Simulation summary

[AM05] AgCuSc2 (Fm-3m, #225): average volume per atom = 18.1 Å³ per atom